We ran GGA-PBEsol on the hcp Ru (11-21)[1-100] symmetrical tilt grain boundary containing Cu (1.19 solutes per nm² of boundary) (remark: the same calculation in r2SCAN missed its lab check) and found that its min. E_seg, E(most stable segregation site) − E(most stable site in bulk Ru) is -0.56 eV.